Calculated properties

Cu<sub>2</sub>SnSeS<sub>2</sub> (space group Cmc2<sub>1</sub>) by HSE06 => calculated E<sub>g</sub>^dir 0.81 eV, calculated density 5.02 g/cc, energy above the lowest-energy combination of other phases 7 meV atom⁻¹
Ca<sub>3</sub>GaAs<sub>3</sub> (space group Pnma) by HSE06 => calculated band gap E<sub>g</sub> 1.0 eV
chalcopyrite ZnGeSb<sub>2</sub>(112) surface (space group I-42d) by r²SCAN+rVV10 (remark: may be polar) => surface energy per unit area 0.7 J m-2
Mg<sub>4</sub>PdGa<sub>2</sub> (space group Cmmm) by r²SCAN => calculated density 4.35 g/cc, energy above the lowest-energy combination of other phases 38 meV atom⁻¹, E<sub>coh</sub> 2.69 eV atom⁻¹, N(E<sub>F</sub>) 0.26 per eV per atom
CuTi<sub>2</sub>O<sub>5</sub> (space group C2/c) by r²SCAN+U => K<sub>0</sub> 174 GPa
TlWSbO<sub>6</sub>(100) surface (space group Ima2) by r²SCAN+rVV10 => surface energy per unit area 1.2 J m-2
Zn3Al2SeS5 (space group Cm) by HSE06 => formation energy per atom -1.1 eV atom⁻¹
B2 lead selenide by r²SCAN+rVV10 => formation energy per atom -0.4 eV atom⁻¹ [observed: PbSe (Fm-3m): formation enthalpy = -98.5 kJ/mol (298.15 K, mean of electrochemical cell and calorimetry values)]